DFT results

Task: estimate the r2SCAN+rVV10 result for Sn_6 on clean Ge(100)-p(2×2) with buckled dimers (most stable isomer not lying flat on the surface) (remark: may include a change of the surface itself).
Answer: min. d(Sn–Sn), intracluster 2.81 Å, nearest-neighbor distance to a surface Ge atom 2.67 Å, qB(cluster) 0.72 e, Σm_Hirshfeld over the cluster atoms (spin only) 0.0 μB and adhesion energy relative to the free cluster frozen in its supported geometry (positive = bound) 8.11 eV